Computed values

## Tl2NiMnO6 (Ibca)
r2SCAN+U, averaged at 300 K results
⟨mh*⟩: 2.99 m_e